Compound & Space group & Case & Functional & Remark & Work function [eV] & experiment \\
\hline
Co$_3$Pt$_5$ & P4/mmm & (110)-oriented surface, 5.7 Å thin film & BEEF-vdW & - & 5.42 & - \\
CoMnTe$_2$ & P-4m2 & 2D sheet, 2 layers thick & rVV10 & doubtful & 4.41 & - \\
CuMo & P4/mmm & (110)-oriented surface, 5.4 Å thin film & optB86b-vdW & - & 4.44 & - \\
AuNi$_2$Zn & - & film with its surfaces parallel to the (100) planes, thickness: approx. 8 Å, indexing: ordered cell, substitution: Cu for outermost Au & HSE12s & doubtful: the cells may be in different spin or electronic states, so their differences needn't come from the stated change & 4.48 & - \\
AuBiSn & F-43m & (110)-oriented surface, 7.2 Å thin film & PBEsol & doubtful: the k-mesh, or the interpolation on it, may be too coarse & 4.24 & - \\
AlB2-type B$_2$Zr & - & (10-11)-oriented surface, 6.5 Å thin film & r2SCAN+SOC & - & 3.96 & B2Zr (P6/mmm): work function = 3.6 eV (thermionic emission) \\
Ni$_2$SnZr & P6$_3$/mmc & (11-20)-oriented surface, 10.6 Å thin film & HISS & - & 4.48 & - \\
Au$_3$GeSc$_4$ & R-3m & (10-10)-oriented surface, 4.1 Å thin film & r²SCAN & - & 3.39 & - \\
ordered IrIn$_{0.5}$Ga$_{0.5}$ & P4/mmm & (110)-oriented surface, 12.6 Å thin film & r²SCAN & - & 4.87 & - \\
As$_2$Nb & C2/m & (100)-oriented surface, 12.2 Å thin film & SCAN & - & 4.83 & - \\
YNi2B2C & I4/mmm & (100) surface, 7.0 Å film & PBEsol & - & 4.18 & - \\
LaO2 & P-1 & (100) surface, 8.8 Å film & PBEsol & - & 4.82 & - \\